DFT results

hybrid DFT (HSE06) predicts that a H atom occupying a C lattice site (HC) in 4H-SiC (2a site, CN = 4 (Si), d_avg = 1.89 Å) has a nearest-neighbour H–Si distance, charge state +3 of 1.97 Å, a distance of the H atom from the lattice site, charge +3 of 0.24 Å, a nearest-neighbour H–Si distance, charge state +1 of 1.64 Å, a distance of the H atom from the lattice site, charge +1 of 1.03 Å, a nearest-neighbour H–Si distance, charge state 0 of 1.62 Å and a distance of the H atom from the lattice site, charge 0 of 0.93 Å.
hybrid DFT (HSE06) predicts that H on N's site in α-Si3N4 in P31c (on the 2a site with 3 Si neighbours at a mean 1.73 Å) has a nearest-neighbour H–Si distance, charge state 0 of 1.43 Å, a distance of the H atom from the lattice site, charge 0 of 0.67 Å, a nearest-neighbour H–Si distance, charge state -2 of 1.53 Å, a distance of the H atom from the lattice site, charge -2 of 1.17 Å, a nearest-neighbour H–Si distance, charge state -4 of 1.51 Å and a distance of the H atom from the lattice site, charge -4 of 1.44 Å.
DFT (r2SCAN) gives a H interstitial defect (H_i) in ordered Ge0.25Si0.75 in P-4m2 (alloy with ordered site occupancies) a nearest-neighbour H–Si distance, charge state +1 of 1.58 Å and a nearest-neighbour H–Si distance, charge state -1 of 1.67 Å.
hybrid DFT (HSE06) gives a H atom occupying an O lattice site (HO) in zircon (ZrSiO4) a nearest-neighbour H–Si distance, charge state +1 of 1.53 Å, a distance of the H atom from the lattice site, charge +1 of 0.22 Å, a nearest-neighbour H–Zr distance, charge state -1 of 1.92 Å and a distance of the H atom from the lattice site, charge -1 of 1.09 Å.